{"formula": "CsKNaSb", "sg": "No. 160", "xc": "r2SCANh", "computed band gap [eV]": 1.61}
{"formula": "Hf3Ga2", "sg": "No. 127", "xc": "DFT (PBE)", "energy of formation [eV per atom]": -0.44}